Simulation summary

r²SCAN+rVV10 predicts that a surface Cu atom (bonded to H and O; 0.8 Å below the adsorbate-free surface's top heavy atom) beside reacted trisilylamine (split into H8NSi3 (on Cu and O) and H (on Cu)) on clean Cu2O(111) slab (0.81 nm⁻² coverage) (remark: another termination may be more stable; the surface is metastable, as it has a lower form; other products may be lower) has a Cu-H bond distance of 1.69 Å and a Cu-O bond distance of 1.93 Å.